Computed values

harmonic transition-state theory on RPBE//rev-vdW-DF2 run on reaction Ir(Me-amd)* → Ir(CH3NC(CH3)NCH2)* + H* on Ir(111), Me-amd: N,N'-dimethylacetamidinate finished: log10 of the forward rate coefficient in s⁻¹ at 200 °C = -1.0, log10 of the forward rate coefficient in s⁻¹ at 300 °C = 1.2, log10 of the forward rate coefficient in s⁻¹ at 400 °C = 2.7, log10 of the backward rate constant in site⁻¹ s⁻¹ at 300 °C and unit coverages = 4.0